First-principles data

1. SrAuO2 [C2/m]: HSE calculated band-gap energy 2.88 eV
2. Si64Se [No. 215]: HSE calculated band-gap energy 0.00 eV
3. SrCuPuO5 [No. 15]: r²SCAN calculated band-gap energy 0.00 eV
4. Cs2KGaCl6 [Fm-3m]: HSE calculated band-gap energy 4.95 eV
5. SbSeCl [No. 62]: r2SCAN+rVV10 calculated band-gap energy 1.73 eV
6. Ba2GeSb4S10 [No. 135]: HSE calculated band-gap energy 1.85 eV
7. RbCuPuCl5 [No. 15]: HSE calculated band-gap energy 2.85 eV
8. TbHoSi2O7 [C2]: HSE (remark: 4f levels left out) calculated band-gap energy 6.52 eV
9. C40H24F4N2O8Rh2 [No. 2]: HSE calculated band-gap energy 2.08 eV
10. NbCoRuIn [No. 216]: r²SCAN calculated band-gap energy 0.00 eV
11. RbCd4As3 [No. 166]: HSE calculated band-gap energy 0.06 eV
12. ScCo2RhC [No. 123]: HSE calculated band-gap energy 0.00 eV